First-principles data

When ordered CuGa<sub>0.5</sub>Al<sub>0.5</sub>S<sub>2</sub> (space group I-4) (-3% [110] uniaxial strain) is calculated with r²SCAN, the volume per atom is 18.2 Å³ per atom.
We ran HSE06+D3(BJ) on ordered Ga<sub>0.625</sub>Al<sub>0.375</sub>Se<sub>0.875</sub>S<sub>0.125</sub> (space group P3m1) (shear strain of +3% between the [11-20] and [0001] directions) and found that its calculated minimum direct energy gap is 1.764 eV.
When TiNi<sub>4</sub>Zn<sub>2</sub>Ge (space group P4/mmm) is calculated with r²SCAN, the bulk modulus B is 175 GPa.
When UAu<sub>4</sub>Al (space group F-43m) is calculated with HISS, the density of states N(E) averaged over approximately E<sub>F</sub> ± 0.2 eV is 0.975 states/eV per atom, the spin polarisation near the Fermi level is 85.08 % and the largest on-site spin moment is 2.767 μ_B.
We ran PBEsol+D3 on CS<sub>2</sub> (space group Cmce) and found that its electron band mass is 1.49 m_0.
When Ca<sub>2</sub>Ir<sub>3</sub>As<sub>4</sub> (space group P4mm) is calculated with LDA, the volume per atom is 18.2 Å³ per atom.
We ran rev-vdW-DF2 on Mg<sub>3</sub>Y<sub>2</sub>CuAu (space group P1) and found that its calculated bandgap is 0.00 eV.
We ran r²SCAN+SOC on A15 Nb<sub>3</sub>Al (-1.5% [001] uniaxial strain) and found that its volume per atom is 17.4 Å³ per atom.